{"formula": "tetragonal CaSnF4", "sg": "P4/nmm, No. 129", "xc": "HSE06", "theoretical minimum direct band gap [eV]": 4.53}
{"formula": "trigonal K2TcCl6", "sg": "P-3m1, No. 164", "xc": "r2SCAN+rVV10", "E_f [eV per atom]": -1.68}
{"formula": "U3Au4Ga4", "sg": "C2/m", "xc": "r²SCAN", "net magnetic moment μ [Bohr magnetons per atom]": 0.00}
{"formula": "trigonal TiTa3N2Cl", "sg": "P-3m1, No. 164", "xc": "PBE", "E_f [eV per atom]": -1.09}
{"formula": "orthorhombic CsPrCdTe3", "sg": "Cmcm, No. 63", "xc": "r2SCAN+rVV10", "E_f [eV per atom]": -1.32}
{"formula": "tetragonal LaRhSi", "sg": "P4/nmm, No. 129", "xc": "r2SCAN+rVV10", "maximum local magnetic moment [μB]": 0.06, "magnetization [T]": 0.03, "unsigned degree of spin polarisation at E_F [%]": 70, "energy of the lowest non-ferromagnetic order relative to the ferromagnetic state [meV per magnetic atom]": 5}
{"formula": "InNbO4", "sg": "P2/c", "xc": "DD-r2SCANH with spin-orbit coupling", "DD-r²SCANH direct–fundamental gap difference E_g,dir − E_g [eV]": 0.11}
{"formula": "triclinic LiSi2BO6", "sg": "P1, No. 1", "xc": "r²SCAN", "E_f [eV per atom]": -2.80}
{"formula": "Li3(CN2)(N3)", "sg": "R3m", "xc": "r²SCAN", "E_f [eV per atom]": -0.44}
{"formula": "NaTl2Bi", "sg": "P42/mmc", "xc": "r²SCAN", "net magnetic moment μ [Bohr magnetons per atom]": 0.00}
{"formula": "monoclinic Na2CuMgF6", "sg": "P21/c, No. 14", "xc": "r²SCAN", "remark": "the magnetic order is undecided", "net magnetic moment μ [Bohr magnetons per atom]": 0.10}
{"formula": "NaCu2SiO4", "sg": "I-42m", "xc": "r²SCAN", "net magnetic moment μ [Bohr magnetons per atom]": 0.12}
{"formula": "orthorhombic Ba3UN4", "sg": "Fmm2, No. 42", "xc": "HSE06", "theoretical minimum direct band gap [eV]": 1.82}
{"formula": "rhombohedral CsK2Na2Lu5O10", "sg": "R-3m, No. 166", "xc": "r2SCANh", "theoretical minimum direct band gap [eV]": 4.17, "calculated density [g/cm3]": 7.26, "energy above the lowest-energy combination of other phases [meV atom⁻¹]": 8}
{"formula": "LaCrTeO6", "sg": "P-31c", "xc": "r²SCAN", "volume per atom [Å3/atom]": 13.4}
{"formula": "B1 SrS", "xc": "HSE06", "net magnetic moment μ [Bohr magnetons per atom]": 0.00}
{"formula": "orthorhombic TlUS3", "sg": "Pnma, No. 62", "xc": "r2SCAN+rVV10", "theoretical energy gap [eV]": 0.76}
{"formula": "cubic Cs2FeInF6", "sg": "Fm-3m, No. 225", "xc": "r²SCAN", "E_f [eV per atom]": -2.67}
{"formula": "Fe2OBr", "sg": "P4/mmm", "xc": "r2SCAN+rVV10", "maximum local magnetic moment [μB]": 2.84, "magnetization [T]": 0.00, "unsigned degree of spin polarisation at E_F [%]": 0.0, "energy of the lowest non-ferromagnetic order relative to the ferromagnetic state [meV per magnetic atom]": -43}
{"formula": "CsUO3Cl", "sg": "P21/m", "xc": "HSE06", "theoretical energy gap [eV]": 3.79}
{"formula": "monoclinic Pb3(CO3)2F2", "sg": "C2, No. 5", "xc": "r²SCAN", "electronic dielectric constant": 3.68}
{"formula": "triclinic SiBPO6", "sg": "P1, No. 1", "xc": "PBE", "E_f [eV per atom]": -2.39}
{"formula": "monoclinic NH4PCl4", "sg": "P21, No. 4", "xc": "PBE+D3", "E_f [eV per atom]": -0.70}
{"formula": "Cs2MgI2Br2", "sg": "I4/mmm", "xc": "r2SCAN+rVV10", "E_f [eV per atom]": -1.77}
{"formula": "K2VSe3", "sg": "Cmc21", "xc": "PBE", "calculated density [g/cm3]": 3.34, "atomization energy per atom [eV per atom]": 3.50}
{"formula": "trigonal VTcBr6", "sg": "P31m, No. 157", "xc": "r2SCAN+U+rVV10", "volume per atom [Å3/atom]": 28.1}
{"formula": "cubic Mg3CdSe4", "sg": "P-43m, No. 215", "xc": "r2SCAN+rVV10", "net magnetic moment μ [Bohr magnetons per atom]": 0.00}
{"formula": "SrGe(BO3)2", "sg": "R-3", "xc": "PBE", "net magnetic moment μ [Bohr magnetons per atom]": 0.00}
{"formula": "orthorhombic Ca7Sb3ON", "sg": "Cmcm, No. 63", "xc": "diffusion Monte Carlo on cohesion (with LDA's fixed nodes)", "atomisation energy per atom calculated with diffusion QMC [eV per atom]": 3.91}
{"formula": "tetragonal RaInAlTe4", "sg": "I-4, No. 82", "xc": "HSE06+D3", "net magnetic moment μ [Bohr magnetons per atom]": 0.00}
{"formula": "KNaMn2O4", "sg": "C2/m", "xc": "r2SCAN+rVV10", "calculated density [g/cm3]": 3.96, "energy above the lowest-energy combination of other phases [meV atom⁻¹]": 23, "atomization energy per atom [eV per atom]": 4.60}
{"formula": "SnGe4Te5", "sg": "I4/m", "xc": "r2SCAN+rVV10", "calculated density [g/cm3]": 6.38, "atomization energy per atom [eV per atom]": 3.29}